Simulation summary

With GW (G₀W₀@r²SCAN), we obtain for Ruddlesden-Popper barium orthostannate (start: r²SCAN) a calculated energy band gap of 4.80 eV. With r2SCAN, we obtain for Sc5SbSe5 (C2/m) an incompressibility of 69 GPa. With Ziman's formula (on r²SCAN's electron-phonon coupling, with PBEsol's spin-orbit correction), we obtain for TaW (Pm-3m) a phonon-limited TCR at 300 K (r2SCAN, including any SOC correction) of 0.362 % per K. Calculations on Ba3MoO6(11-2) (P2_1/c) with r2SCAN yield an E_surf of 0.66 J/m2.